- additional F atom in a-Ir45Ta55, one cell, highest saddle on the easiest endless route, nearby Ta at 2.03, 2.12, 2.15, 2.40 Å, excluding ZPE: PBEsol on rescaled r2SCAN geometries (remark: not checked against measurements; for H in metallic glasses such barriers are mostly above the measured ones; a learned potential made the glass) permeation activation energy (per atom, referenced to gas-phase F2) -0.26 eV
- additional N atom in a-W2C, one cell, highest saddle on the easiest endless route, nearby W at 1.88, 1.96, 2.15, 2.16 Å, excluding ZPE: r2SCAN meta-GGA (remark: not checked against measurements; the chain of hops may not join up in DFT; for H in metallic glasses such barriers are mostly above the measured ones; a learned potential made the glass) permeation activation energy (per atom, referenced to gas-phase N2) 1.40 eV
- additional Cl atom in a-Ru70Ta30, in one cell, at the highest saddle of the easiest endless path, with nearby atoms Ru 2.27, Ru 2.28, Ru 2.31, Ta 2.46, Ru 2.60, Ru 2.69, Ta 2.93 Å away, without zero-point energy: PBEsol on rescaled r2SCAN geometries (remark: not checked against measurements; an unconverged hop may be higher; for H in metallic glasses such barriers are mostly above the measured ones; a learned potential made the glass) permeation activation energy (per atom, referenced to gas-phase Cl2) 2.46 eV, diffusion activation energy 1.98 eV
- additional H atom in a-Ru80P20, average over simulation cells, zero-point energy not included: RPBE on rescaled r2SCAN geometries (remark: the same calculation in r2SCAN missed its lab check on diffusion barriers; for H in metallic glasses such barriers are mostly above the measured ones; a learned potential made the glass) permeation activation energy (per atom, referenced to gas-phase H2) 0.74 eV, diffusion activation energy 0.60 eV
- additional He atom in a-WSi2, single configuration, highest saddle point along the easiest infinite (percolating) pathway, Si/Si/W neighbours at 1.68/2.10/2.92 Å, no zero-point correction: RPBE on rescaled r2SCAN geometries (remark: not checked against measurements; for H in metallic glasses such barriers are mostly above the measured ones; a learned potential made the glass) activation energy for helium permeation per atom, relative to the gas 3.89 eV, diffusion activation energy 2.54 eV
- additional N atom in a-Ta50Si20N30, in one cell, at the highest saddle of the easiest endless path, with nearby atoms Si 1.70, Si 1.78, Ta 2.11, Ta 2.19 Å away, without zero-point energy: r2SCAN meta-GGA (remark: not checked against measurements; exchange with the host's own atoms wasn't searched, and may be easier; for H in metallic glasses such barriers are mostly above the measured ones; a learned potential made the glass) permeation activation energy (per atom, referenced to gas-phase N2) 0.88 eV
- additional C atom in a-Ti35Al15N50, single cell, highest saddle of the easiest percolating path, neighbours N 1.90, Ti 1.94, Ti 2.15, Ti 2.19 Å, no ZPE: RPBE on rescaled r2SCAN geometries (remark: not checked against measurements; for H in metallic glasses such barriers are mostly above the measured ones; a learned potential made the glass) activation energy for carbon permeation per atom, relative to diamond 2.54 eV
- an extra N atom in amorphous W64B20N16, mean over cells, without zero-point energy: r2SCAN meta-GGA (remark: not checked against measurements; a cell of the glass isn't fully settled; the settled glass's own saddles weren't calculated, which makes the barrier unsure; exchange with the host's own atoms wasn't searched, and may be easier; for H in metallic glasses such barriers are mostly above the measured ones; a learned potential made the glass) permeation activation energy (per atom, referenced to gas-phase N2) 1.32 eV